With r2SCAN meta-GGA, we obtain for CuZr3S6 in R-3 a net magnetization of 0.00 Bohr magnetons per atom.
Calculations on YRhTe in F4̄3m with DFT (PBE) yield a net magnetization of 0.00 Bohr magnetons per atom.